Computed values

According to DFT-r2SCAN, cubic iron digermanide (space group Fm-3m) has a formation energy from the elements of 0.2 eV/atom.

At the DFT-r2SCAN level, orthorhombic AlMn3O6 (space group Pna21) shows a formation energy from the elements of -2.3 eV/atom.

At the r2SCAN+U level, rhombohedral MnAgKF7 (space group R3) shows a formation energy from the elements of -2.2 eV/atom.

At the DFT-PBE level, orthorhombic InNaK2As2 (space group Ibam) shows a formation energy from the elements of -0.5 eV/atom.

At the r2SCAN+U level, orthorhombic Zr2Fe2Li4O9 (space group Pmma) shows a formation energy from the elements of -2.6 eV/atom.

At the DFT-r2SCAN level, cubic AuYRa2O6 (space group Fm-3m) shows a formation energy from the elements of -2.3 eV/atom.

At the DFT-r2SCAN level, tetragonal CuCsF4 (space group I4/mcm) shows a formation energy from the elements of -2.1 eV/atom.

At the DFT-r2SCAN level, LiPr2RuO6 (space group P21/c) shows a formation energy from the elements of -2.6 eV/atom.

At the DFT-r2SCAN level, TiMnPd (space group P4/nmm) shows a formation energy from the elements of -0.4 eV/atom.

According to DFT-r2SCAN, orthorhombic InNi2Th2 (space group Cmmm) has a formation energy from the elements of -0.5 eV/atom.

At the DFT-HSE06 level, cubic thallium(I) tetrafluoroborate (space group F-43m) shows a formation energy from the elements of -2.7 eV/atom.

At the r2SCAN+rVV10 level, tetragonal Cs4Br2ClF (space group I4/mmm) shows a formation energy from the elements of -2.3 eV/atom.

At the r2SCAN+rVV10 level, Ca2PbCl6 (space group R-3m) shows a formation energy from the elements of -2.3 eV/atom.

According to DFT-r2SCAN, tetragonal Sn2Th2Sc2O3 (space group I4/mmm) has a formation energy from the elements of -2.4 eV/atom.

At the DFT-r2SCAN level, trigonal Bi2RbF7 (space group P-3m1) shows a formation energy from the elements of -2.6 eV/atom.

According to r2SCAN+rVV10, rhombohedral Au3Rb2CsP2 (space group R-3m) has a formation energy from the elements of -0.6 eV/atom.

At the DFT-HSE06 level, CdNi4Mn7F24 (space group P312) shows a formation energy from the elements of -2.7 eV/atom.

According to DFT-r2SCAN, monoclinic HgMg4Li5 (space group C2/m) has a formation energy from the elements of -0.1 eV/atom.

According to r2SCAN+D4, monoclinic hexabromodisilane (space group C2/m) has a formation energy from the elements of -0.8 eV/atom.

In the lab, VC (Fm-3m) shows a formation enthalpy of -101.9 kJ/mol, or -0.5281 eV/atom (NaCl type). According to r2SCAN+rVV10, cubic vanadium monocarbide has a formation energy from the elements of -0.6 eV/atom.

According to DFT-PBE, orthorhombic aluminium tantalate (space group Cmmm) has a formation energy from the elements of -2.9 eV/atom.

At the r2SCAN+rVV10 level, rhombohedral BiBa2Rb2I3 (space group R-3m) shows a formation energy from the elements of -1.6 eV/atom.

According to r2SCAN+U, monoclinic FeCa2O4 (space group P21/c) has a formation energy from the elements of -2.5 eV/atom.

According to DFT-r2SCAN, triclinic rubidium niobate has a formation energy from the elements of -2.7 eV/atom.